First-principles data

1. monoclinic Ca2ZnO3 (P2_1/m): GGA-PBEsol formation enthalpy -2.44 eV/atom